First-principles data

[harmonic transition-state theory on RPBE//rev-vdW-DF2] the reaction H2O* → OH* + H* on Al-terminated RuAl(100) precovered with 20.5 O per nm², 1.07 nm² cell (remark: the surface itself rearranges; an adsorbed state may be short-lived; the layer rearranges into a higher form than its reference, and a lower one may exist; the layer has a lower arrangement that the search missed; the barrier may be too high, as the path starts above the reactants' lowest state; may include a further rebuilding of the surface): log10 of the reverse rate constant in s⁻¹ at 300 °C, per site at unit coverages = -20.2